* B impurity at the Sigma 3 (112) symmetric tilt boundary about [1-10] in bcc Mo, one solute per 0.73 nm² of boundary area: r²SCAN (remark: only its sign was checked against measurements) Rice-Wang change in cleavage work per impurity atom (negative when embrittling), impurity left in place on cleavage -0.49 eV, work of separation with solute minus that without, per area (solute not moved to another surface site after cleavage) -0.11 J/m2